## Cs3FBr2 in P-3m1, #164
SevenNet-0 (machine-learned potential) results
B_0: 17 GPa

## Zr3PbO8 in C222, #21
DFT-r2SCAN results
calculated bandgap energy: 3.24 eV

## VMn3 in Pm-3m, #221
DFT-PBEsol results
lowest ω_opt(Γ) (< 0 if imaginary): 153.9 1/cm

## MgGeN2 in R-3m
N12 results
volume: 9.2 Å^3/atom